compound	space group	case	theory	remark	result
isolated Re adatom on clean β-Mo₂N(001)	-	no reaction with the surface	r2SCAN+rVV10	this method missed its lab check; rests on an intact structure that is metastable against reacting with the surface; the slab's magnetism may be an artefact	E_bind vs. free atom (> 0 if bound) 5.12 eV
reactant complex of the gas-phase abstraction Rh(C2H4)2(acac) + Cl → Rh(CH3C(O)CHC(CH2)O)(C2H4)2 + HCl	-	doublet; acac: acetylacetonate	PW6B95-D3(BJ)//ωB97X-D3(BJ)	not checked against measurements	relative enthalpy ΔH at 298 K (isolated reactants taken as zero) -175.7 kJ mol⁻¹
the gas-phase dissociative electron attachment e⁻ + MoCl5(py) → MoCl4(py)⁻ + Cl	-	py: pyridine	r2SCAN-D4//ωB97X-D3(BJ)	not checked against measurements	minimum energy thermochemically required for the reaction at 0 K -0.33 eV
reaction SiCH3* → CH3* + Si* on Ni-terminated δ-Ni2Si(100) (axes b < a < c) precovered with 13.4 Si per nm²	-	surface cell area 1.05 nm²	harmonic transition-state theory on rev-vdW-DF2	this method missed its lab check on clean surfaces' barriers; the surface itself rearranges	log10 of the rate constant of the forward reaction in s⁻¹ at 200 °C -2.4; log10 of the rate constant of the forward reaction in s⁻¹ at 300 °C 0.2; log10 of the rate constant of the forward reaction in s⁻¹ at 400 °C 2.1; log10 of the reverse reaction rate per site in s⁻¹ at unit coverages and 300 °C -4.1
the reaction AlH3(N(CH3)3)* → AlH3* + N(CH3)3* on Ru(0001) precovered with 11.8 F per nm²	-	1.02 nm² cell	optB88-vdW//rev-vdW-DF2	the same calculation in rev-vdW-DF2 missed its lab check on clean surfaces' barriers; only an estimate, as no saddle converged; the clean surface's value is doubtful	change in transition-state energy from the clean surface, with both energies relative to the gas 1.20 eV
ZnTe	F-43m	Fe on Zn's site, net spin 4 μB at charge 0 and 3 μB at charge -1	HSE06 + one-dimensional multiphonon theory	other routes probably dominate; depends on where the coupling is taken; such values missed their lab check badly, and real capture can be far faster	electron trapping cross-section at 300 K, direct multiphonon mechanism, trap charge 0 before capture 4.7e-22 cm²; electron trapping cross-section at 150 K, direct multiphonon mechanism, trap charge 0 before capture 4.5e-23 cm²; electron trapping cross-section at 450 K, direct multiphonon mechanism, trap charge 0 before capture 1.4e-21 cm²; electron capture coefficient C_n at 300 K by direct multiphonon capture, initial charge state 0 1.6e-14 cm³/s; E_a of the electron capture cross section around 300 K, defect initially in charge state 0 0.08 eV
Ru1 Si1	Pm3̄m	vacancy-mediated migration of potassium, substitutional on the Ru site, paired with V_Ru	r2SCAN meta-GGA	-	net atomic charge of K from Bader analysis, lowest-energy state 0.47 e; magnetic moment of the potassium atom in the minimum-energy configuration 0 Bohr magnetons; relaxation volume in the lowest-energy state 10.9 Å3; minimum K-Si distance in the ground state 2.54 Å; minimum K-Ru distance in the ground state 3.05 Å
single F atom inserted into amorphous Ta₇₅Si₂₅	-	2.10, 2.11 and 2.47 Å from nearby tantalum atoms, at the highest TS of one cell's lowest-barrier percolating path	r2SCAN meta-GGA	a learned potential made the glass	imaginary vibrational frequency of F in the fixed host, lowest of three modes 166 cm^-1; rigid-host ν_vib(F) for the middle of the three modes 365 cm^-1; vibration frequency of the stiffest of the three fluorine modes in a static host 378 cm^-1
an O vacancy near the interface of amorphous Al2O3 on SnO(001)	-	7.6 Å into the SnO from interface 2, at a site bonded to 4 Sn	HSE06+D3(BJ)	one site in one model; one charge is only metastable; this method missed its lab check	E(+1/0) − E_V, with E_V of SnO -0.06 eV; trap depth below the SnO conduction band edge, +1/0 transition 0.31 eV; defect level (+1/0) above E_V of a-Al₂O₃ 3.12 eV; trap depth below the conduction band of amorphous Al₂O₃, +1/0 transition 2.32 eV
InAlP₂ (P-4m2) with a substitutional Cd concentration of 6.8×10²⁰/cm³ (6.25% of Al lattice sites)	-	neutral dopants arranged periodically in an ordered alloy, fixed undoped r2SCAN cell, without spin-orbit interaction	HSE06 on r2SCAN geometries	not checked against measurements	Fermi velocity relative to that of the undoped band, corrected for supercell zone folding 0.96; unfolded-band spectral weight at k_F 74 %; projection of the band onto Cd atoms at the Fermi surface 3.9 %; host band weight on the substitution site before doping (at the Fermi surface) 0.4 %
(131) twin-boundary diffusion of interstitial O in C54 TiSi₂	-	axis convention a < b < c (shortest to longest)	RPBE	not checked against measurements	diffusion barrier along [101̄] 1.31 eV; activation energy for in-plane migration normal to [101̄] 1.33 eV; lowest-direction migration energy relative to bulk 0.96 eV; migration barrier in the easiest direction minus the bulk's, plus the segregation energy -0.11 eV
a single Co adatom at an A step (with a square microfacet) of Pt(111)	-	-	transition-state theory on PBEsol	the same calculation in r2SCAN+rVV10 missed its lab check on barriers	hop-over (roll-over) step-descent rate per path at 25 °C 12000 s⁻¹; hop-over (roll-over) step-descent rate per path at 100 °C 590000 s⁻¹; hop-over (roll-over) step-descent rate per path at 250 °C 5e+07 s⁻¹; hop-over (roll-over) step-descent rate per path at 400 °C 5.8e+08 s⁻¹
amorphous Ga-Zn oxide (Ga:Zn = 1:1)	-	Ga atom (neighbours O at 1.83, 1.84, 1.88 and 1.95 Å; nearest metal Zn at 3.08 Å; 2.71 Å from the defect) at an O vacancy (charge +2; the missing O was bonded to 2 Ga and 1 Zn; nearest metals Ga at 1.9 Å, Zn at 2.0 Å, Ga at 2.7 Å, Ga at 3.3 Å and Zn at 3.4 Å)	HSE06 on r2SCAN geometries	such values missed their lab check; a learned potential made the glass	gallium-71 quadrupolar coupling C_Q 20.7 MHz; EFG asymmetry parameter η 0.64
entrance-channel complex for gas-phase formation of Ta(SiCl₂CH₃)(CH₃)₂Cl₂ from Ta(CH₃)₃Cl₂ and SiCl₂ by insertion	-	spin-zero state	r2SCAN-D4//ωB97X-D3(BJ)	not checked against measurements	relative enthalpy ΔH at 298 K (isolated reactants taken as zero) -13.5 kJ mol⁻¹
antipolar Pbca-HfO₂ with 6.25% of the host cations replaced by scandium and 3.12% by tungsten	-	fully relaxed Hf₂₉Sc₂WO₆₄ supercell, one special quasi-random structure	DFT-LDA	not checked against measurements	min(a_pc, b_pc, c_pc) 4.939 Å; intermediate edge length of the pseudocubic cell 4.995 Å; maximum pseudocubic lattice parameter 5.169 Å
SiHMe3 adsorbed on GaN(0001), with NH2 on three in four of the top Ga atoms and NH3 on the rest	-	not dissociated, surface concentration 0.95E14 cm-2	r2SCAN+rVV10	the slab has an unscreened polarization field	deformation energy of the surface 0.00 eV; adsorbate contribution to the deformation energy 0.01 eV; interaction energy between the distorted adsorbate and distorted surface -0.38 eV; E_ads,nl (nonlocal dispersion part of the adsorption energy) -0.24 eV
ZB GaAs	-	gold at the gallium position (Au_Ga), charge 0, spin 1, about C3v symmetry, nucleus: As with 4 Ga at 2.45 to 2.47 Å, 6.19 Å from the atom with the most spin, mean of 6 alike	HSE06 hybrid DFT	the ground state is unsure; sensitive to the k-mesh; the isotropic part lacks core polarization; in a test radical the isotropic part was over 25% off the all-electron value	⁷⁵As isotropic hyperfine coupling constant a_iso 11.5 MHz; b(⁷⁵As) (anisotropic hf term, A∥ = a + 2b) 8.42 MHz
(001)-oriented polar orthorhombic Hf₀.₅Zr₀.₅O₂ (space group Pca2_1) between short-circuited titanium-terminated TiN(111) electrodes	-	8 cation planes, ordered alloy model, TiN in the rock-salt structure strained to fit the film, abrupt interfaces with a single polar domain, P counted from cubic fluorite, top-interface first electrode plane with its metal swapped for Pt, polarized toward the top interface	r2SCAN+rVV10	the same calculation in HSE06 missed its lab check; an electrode reconstructed	electron barrier height for polarization directed away from the interface 1.13 eV; n-type SBH (polarization into the interface) 2.84 eV; Φ_p (P pointing away from the interface) 3.52 eV; hole injection barrier at the electrode to which the polarization points 1.82 eV
(011̄2) InF₃	-	reaction In* + 3 F* + en(g) → In vacancy + InF3(en)(g) (en = ethylenediamine) at a top In atom (originally bonded to 6 F), 1.17 nm² surface cell	r2SCAN+rVV10	not checked against measurements	overall reaction energy, normalized per atom removed 2.78 eV
Cl-terminated m-HfO₂(1̄11) (9.2 Cl nm⁻²)	-	ligand transfer Cl* + Htfac → tfac* + HCl (tfac = trifluoroacetylacetonate), which hands tfac to a top Hf atom (originally bonded to 4 O and 3 Cl), 1.31 nm² surface cell	RPBE//r2SCAN+rVV10	r2SCAN+rVV10 missed its lab check on barriers; a far lower form of the product probably exists; a higher saddle may lie on the way; a lower path may exist; includes the strain of a crowded layer	barrier for the reverse step, starting from the adsorbed products 0.66 eV
hydroxylated (1̄11) face of monoclinic-phase ZrO₂ bearing 4.5 bridging OH groups per square nanometer	-	Si atom (bonded to H and 3 Cl, and to 2 O of the surface) of intact adsorbed SiHCl3, adsorption density 0.75 nm⁻²	r2SCAN+rVV10	at best metastable, as a reacted form is lower; a bond of the surface opens	Si–H bond length 1.51 Å; Si-Cl bond length (min) 2.13 Å; largest bond length d(Si–Cl) 2.37 Å; distance from adsorbate Si to the bonded surface O atom 1.77 Å; height h above the top non-H atom of the adsorbate-free slab 0.8 Å
silanol-terminated SiO₂(101) in the α-cristobalite structure, α_OH = 4.9 OH/nm² (single silanols only)	-	reaction O-Mn(C5H5)* + HCOOH → O-Mn(O2CH)* + CpH (co-reactant's ligand exchange; following O-H* + MnCp2 → O-Mn(C5H5)* + CpH; the grafted Mn is bonded to one O and one OH of the surface), 1.63 nm² surface cell	r2SCAN+rVV10	this method missed its lab check on barriers; the reference surface isn't in its lowest form; the reference surface relaxed to a lower form; the surface rearranged as it relaxed	E_a (relative to the adsorbed state) 0.41 eV; apparent activation energy (TS relative to the separated reactants) -0.64 eV; ΔE‡_rev (adsorbed products) 0.57 eV; ΔE‡_overall, largest rise from any state to a subsequent one, desorption step included 0.73 eV
a free-standing (001) film of 6 cation layers cut from polar orthorhombic (Pca21) Hf0.5Zr0.5O2	-	polar axis c, Hf and Zr in alternate planes, 1×2 cell, with 2 × (OH⁻ added on the positive face and H⁺ added on the negative face), doped with 1 Ce for Hf per 53 Å² cell, dopants in the outermost cation layer at the polarization's negative face	LDA on r2SCAN+rVV10 geometries	not checked against measurements; sensitive to the arrangement of H	dopant-induced shift in the vacuum-level step ΔE_vac (P+ surface minus P− surface) -0.52 eV
(0001) GaN capped with Al₂O₃	-	O atom (bonded to 3 Al at 1.79 to 1.99 Å; 2.6 Å from the defect's centre; 1.6 Å into the amorphous Al2O3 from the interface at the N face (000-1) of GaN) at interstitial H (charge -1; 3.2 Å into the amorphous Al2O3 from the interface at the N face (000-1) of GaN) in a stack	HSE06 ΔSCF	atoms' shifts narrowly missed their lab check; one small model of the interface; the glass has partly ordered; includes a wider rearrangement of the stack	O 1s chemical shift from the average binding energy in the bulk-like region of the amorphous Al₂O₃ in the absence of the defect -0.90 eV
cubic BAs	-	arsenic–silicon complex (As_B–Si_B), charge -1, atom: As with 3 B at 2.04 to 2.06 Å and 1 As at 2.72 Å, bonded to the defect's own As	HSE06 ΔSCF on r2SCAN geometries	such values missed their lab check; one k-point can split like atoms by about 0.3 eV	As 3d XPS chemical shift relative to the defect-free host -1.51 eV
α-Ge	-	silicon–vacancy complex (Si_Ge–V_Ge), μ_tot(q = -1) = 1 μB, μ_tot(q = -2) = 2 μB	HSE06 + one-dimensional multiphonon theory	the spin is unsure; the pair isn't bound at some charges; the carrier changes its orbital on the way; other routes probably dominate; such values missed their lab check badly, and real capture can be far faster	electron trapping cross-section at 300 K, direct multiphonon mechanism, trap charge -1 before capture 9.8e-19 cm²; electron trapping cross-section at 150 K, direct multiphonon mechanism, trap charge -1 before capture 4.6e-21 cm²; electron trapping cross-section at 450 K, direct multiphonon mechanism, trap charge -1 before capture 8.4e-18 cm²; electron capture coefficient C_n at 300 K by direct multiphonon capture, initial charge state -1 2.5e-11 cm³/s; E_a of the electron capture cross section around 300 K, defect initially in charge state -1 0.16 eV
polar o-Hf₀.₅Zr₀.₅O₂ co-doped on the cation sublattice with Sr (6.25%) and W (6.25%)	-	zero stress, single Hf₁₄Zr₁₄Sr₂W₂O₆₄ SQS, homogeneous polarization switching via the tetragonal phase	r2SCAN meta-GGA	not checked against measurements	polarization switching barrier 17.8 meV per formula unit; ΔE between final and initial polarization states, E_final − E_initial, with dopants kept on their original sites -13.1 meV per formula unit; half of the polarisation reversal 2P_s along the c-axis 47.9 μC/cm2
W diffusion along the Σ11 (113)[1-10] symmetric tilt grain boundary in fcc Rh	-	-	r2SCAN meta-GGA	this method missed its lab check	activation enthalpy of diffusion in the [11̄0] direction, including any defect formation enthalpy 2.63 eV; activation enthalpy of diffusion in the [332̄] direction, including any defect formation enthalpy 3.61 eV; activation energy in the easiest direction minus the bulk value -1.54 eV; segregation-corrected activation energy difference, Q_gb + E_seg − Q_bulk (easiest direction) -1.54 eV
non-polar Pbcn phase of HfO₂ with 12.5% of the cations replaced by Sc and 6.25% by Mo	-	fully relaxed Hf₂₆Sc₄Mo₂O₆₄ supercell, one special quasi-random structure	r2SCAN+rVV10	-	effective coordination number of O 2.8; average length of bonds to O 2.054 Å
beta-Ga2O3	C2/m	Ca on Ga's site next to Fe on Ga's site, charge +1, spin 3/2, on the Ga site with 6 O at a mean 2.00 Å and the Ga site with 6 O at a mean 2.00 Å, about C1 symmetry, nucleus: O with 1 Fe at 1.83 Å and 2 Ga at 1.90 to 2.02 Å, 1.83 Å from the atom with the most spin	r2SCAN on HSE06 geometries	the ground state is unsure; in a test radical the isotropic part was over 25% off the all-electron value	¹⁷O Fermi contact term -7.89 MHz; anisotropic ¹⁷O hyperfine coupling constant b (A∥ = a + 2b) 5.50 MHz
the reactant complex of the gas-phase protolysis SnCl4 + HN(CH3)2 → Sn(N(CH3)2)Cl3 + HCl	-	singlet	r2SCAN-D4//ωB97X-D3(BJ)	not checked against measurements	relative enthalpy ΔH at 298 K (isolated reactants taken as zero) -82.3 kJ mol⁻¹
gas-phase dissociative electron attachment e⁻ + SnMe3(NSi2H6) → SnMe3⁻ + NSi2H6	-	-	CCSD(T)//ωB97X-D3(BJ)	not checked against measurements	minimum energy thermochemically required for the reaction at 0 K 2.28 eV